First-principles data

## Co, (0001) film, about 15 Å thick, with Ni for the outermost Co
HSE06 hybrid DFT results
DOS within ~0.2 eV of EF: 0.215 states/eV per atom
spin polarisation of the electronic states near the Fermi level: -10.17 %
maximum local spin moment: 2.122 Bohr magnetons

## Co2Pt (space group I4/mmm), (110) slab, slab thickness = 3.7 Å
HSE06 hybrid DFT results
DOS within ~0.2 eV of EF: 0.335 states/eV per atom
spin polarisation of the electronic states near the Fermi level: -26.54 %
maximum local spin moment: 2.278 Bohr magnetons

## Sr2Ca2In2N (space group I41/amd), (110) surface, 7.3 Å film
r²SCAN+D3(BJ)-ATM results
DOS within ~0.2 eV of EF: 0.472 states/eV per atom

## Fe3NiPt2 (space group C2/m), (010) slab, slab thickness = 7.9 Å
r2SCAN meta-GGA results
DOS within ~0.2 eV of EF: 0.601 states/eV per atom
spin polarisation of the electronic states near the Fermi level: -48.71 %
maximum local spin moment: 3.264 Bohr magnetons

## Ti3Ni2 (space group P4/mmm), (110) surface, 4.2 Å film
r²SCAN+rVV10 results
DOS within ~0.2 eV of EF: 0.948 states/eV per atom

## AlCu2PtSc4 (space group R-3m), (11-20) slab, slab thickness = 11.5 Å
r²SCAN+SOC results
DOS within ~0.2 eV of EF: 0.731 states/eV per atom

## Hf2Si2Ta (space group P4/mbm), (100) slab, slab thickness = 6.8 Å
r²SCAN+rVV10 results
DOS within ~0.2 eV of EF: 0.760 states/eV per atom

## BaCuIr (space group C2/m), (100) slab, slab thickness = 15.9 Å
HSE06 hybrid DFT results
DOS within ~0.2 eV of EF: 0.262 states/eV per atom

## SrPtAuSn2, (100) film, about 9 Å thick (on the ordered crystal's own axes)
DFT (PBEsol) results
remark: doubtful
DOS within ~0.2 eV of EF: 0.516 states/eV per atom

## BaHg2 (space group Imma), (110) slab, slab thickness = 6.5 Å
DFT (PBEsol) results
DOS within ~0.2 eV of EF: 0.849 states/eV per atom

## Cu6La2Sr (space group P6/mmm), (10-10) slab, slab thickness = 12.8 Å
DFT (PBEsol) results
DOS within ~0.2 eV of EF: 0.772 states/eV per atom

## ordered W1.5Mo0.5Cr (space group P4/mmm)
r²SCAN+rVV10 results
DOS within ~0.2 eV of EF: 0.494 states/eV per atom

## Rh3V2 (space group Immm), (010) slab, slab thickness = 3.6 Å
r2SCAN meta-GGA results
DOS within ~0.2 eV of EF: 0.871 states/eV per atom

## ordered Hf0.5Zr0.5Ga (space group I41md), (110) slab, slab thickness = 8.1 Å
DFT-LDA results
DOS within ~0.2 eV of EF: 0.896 states/eV per atom

## GeIrTi (space group Pnma), (001) slab, slab thickness = 14.7 Å
HSE06 hybrid DFT results
DOS within ~0.2 eV of EF: 0.443 states/eV per atom

## BaGe2YZn2 (space group P-3m1)
HSE06 hybrid DFT results
DOS within ~0.2 eV of EF: 0.517 states/eV per atom

## Hf4Ru3Ir (space group I4/mmm), (100) surface, 9.1 Å film
HSE06 hybrid DFT results
DOS within ~0.2 eV of EF: 0.400 states/eV per atom

## Cu2Rh2Zn3 (space group R-3m), (0001) slab, slab thickness = 18.1 Å
WC results
DOS within ~0.2 eV of EF: 0.506 states/eV per atom

## HfWO4, (100) film, about 10 Å thick ({110} on the underlying tetragonal axes), with Se for the outermost O
MGGAC results
DOS within ~0.2 eV of EF: 0.516 states/eV per atom

## AlHf4Ni (space group P4/mcc), (101) slab, slab thickness = 4.1 Å
r²SCAN+rVV10 results
DOS within ~0.2 eV of EF: 0.857 states/eV per atom

## Al3Ga2Zr, (001)-oriented slab, ca. 12 Å thick, in the ordered crystal's own setting
HSE06 hybrid DFT results
DOS within ~0.2 eV of EF: 0.270 states/eV per atom

## La5Ga2 (space group C2/c), (001) surface, 4.3 Å film
mBEEF results
DOS within ~0.2 eV of EF: 1.144 states/eV per atom

## AlAsZr4 (space group P4/mcc), (101) slab, slab thickness = 4.2 Å
r2SCAN meta-GGA results
DOS within ~0.2 eV of EF: 1.174 states/eV per atom

## GaPt2Zr2 (space group C2/c), (100) slab, slab thickness = 4.4 Å
DFT-LDA results
DOS within ~0.2 eV of EF: 0.726 states/eV per atom

## BaCa2In2Mg2 (space group R-3m), (11-20) slab, slab thickness = 5.1 Å
DFT (PBEsol) results
DOS within ~0.2 eV of EF: 1.168 states/eV per atom

## N3Ti2V (space group P21/m), (010) slab, slab thickness = 7.4 Å
optB88-vdW results
DOS within ~0.2 eV of EF: 0.598 states/eV per atom

## F6NaPdTl2 (space group I4/mmm), (100) slab, slab thickness = 11.9 Å
DFT (PBEsol) results
DOS within ~0.2 eV of EF: 0.502 states/eV per atom

## B1 chromium(III) nitride, (001) slab, slab thickness = 6.1 Å
DFT (PBEsol) results
remark: not the ground state
DOS within ~0.2 eV of EF: 0.789 states/eV per atom
spin polarisation of the electronic states near the Fermi level: 38.95 %
maximum local spin moment: 1.939 Bohr magnetons

## Sc4Ru3Fe (space group I4/mmm), (100) surface, 8.9 Å film
r2SCAN meta-GGA results
DOS within ~0.2 eV of EF: 0.610 states/eV per atom
maximum local spin moment: 3.136 Bohr magnetons

## Al5Fe3 (space group P4/mmm), (110) slab, slab thickness = 10.4 Å
DFT (PBEsol) results
DOS within ~0.2 eV of EF: 0.635 states/eV per atom
spin polarisation of the electronic states near the Fermi level: -50.00 %
maximum local spin moment: 1.806 Bohr magnetons

## MgSc2Se (space group R-3m), (11-20) slab, slab thickness = 9.0 Å
DFT-LDA results
DOS within ~0.2 eV of EF: 0.972 states/eV per atom

## TaWN (space group P31m), (10-10) surface, 18.0 Å film
r2SCAN meta-GGA results
DOS within ~0.2 eV of EF: 0.505 states/eV per atom